| Crystal | System | Functional | Remark | Core-level Al 2p3/2 binding energy (from the vacuum level of the adsorbate-free surface, calibrated to one measured line) [eV] |
|---|---|---|---|---|
| clean AlN(10-10) | surface Al atom (bonded to 3 N, and to C of the adsorbate; 0.2 Å above the adsorbate-free surface's top heavy atom) beside reacted AlMe2Cl (split into CH3AlCl (on Al and N) and CH3 (on Al)), θ = 1.08 nm⁻² | HSE06 ΔSCF on r²SCAN+rVV10 geometries | its lab check passed, but had no case like this; its calibration, in a metal, may not carry over; other products may be lower | 77.48 |